DFT results

When PdZrHfS₆ [P1] is calculated with r2SCAN+D3(BJ), the reciprocal of the direction-averaged inverse hole effective mass is 0.986 m_0.

When InB₃N₂P₂ [Pmm2] (+3% biaxial (010) strain at constant perpendicular cell length) is calculated with rev-vdW-DF2, the median ħω of optical transitions is 1.885 eV, the elastic strain energy is 40.03 meV per atom and the ⟨σ∥⟩ (tension positive) is 14.19 GPa.

When Ni₃CoMn₂ [Cmmm] is calculated with PBEsol, the unit-cell parameter a is 3.486 Å, the length of lattice vector b is 10.56 Å, the length of lattice vector c is 3.528 Å, the D_calc is 8.821 g/cc and the avg. NN distance rNN is 2.443 Å.

When Al₂Cu₄Y [I4/mmm] ((001) in-plane biaxial strain of -3.6%) is calculated with HSE06, the calculated energy gap is 0.0 eV.

We ran mBJ on C₁₀H₁₄O₄Pt [P-1] (pressurized to 3 GPa) and found that its reciprocal of the direction-averaged inverse hole effective mass is 1.820 m_0.

When AlIn₄N₄Sb [R3m] ((0001) in-plane biaxial strain of -2%) is calculated with PET-MAD-S 1.6 (machine-learned potential), the atomic volume is 17 Å^3/atom.

We ran PBEsol on Ni₇VGe₂ [I4/mmm] (pressurized to 4 GPa) and found that its calculated energy gap is 0.0 eV.

When In₂SnGeGa₂Te₆ [Amm2] is calculated with r2SCAN+SOC, the density of states within about 0.4 eV of the Fermi energy is 0.387 states/eV per atom.

We ran LDA on Sc₄S₂TeSeCl₄ [Cm] (remark: doubtful) and found that its CBM effective mass is 1.11 m_0.

When Sn2Si7C [R3m] is calculated with GFN1-xTB (tight binding), the atomic volume is 21 Å^3/atom.

When VRu₂O₆ [P4₂/mnm] is calculated with r²SCAN, the D_calc is 6.351 g/cc, the avg. NN distance rNN is 1.903 Å, the unit-cell parameter a is 4.595 Å, the length of lattice vector c is 8.645 Å and the mean Ru-site bond distance (CN = 6) is 1.974 Å.

When CrBiCl₆ [C2] (with the lattice vectors of BiCrBr₆) is calculated with LAK, the reciprocal of the direction-averaged inverse hole effective mass is 4.003 m_0 and the largest single-site spin moment (m_max) is 2.937 Bohr magnetons.

We ran SevenNet-l3i5 (machine-learned potential) on IrAg7 [Fm-3m] and found that its atomic volume is 18 Å^3/atom.

When Cu₄MgCaSr₂Sb₄ [C2/m] is calculated with HSE06, the density of states within about 0.4 eV of the Fermi energy is 0.051 states/eV per atom.

We ran HSE06 on YAuOS [Cmme] (on the lattice of LaAuOS) and found that its calculated direct band gap is 1.338 eV.

We ran MVS on CoSCl [C2/m] and found that its calculated energy gap is 0.8 eV.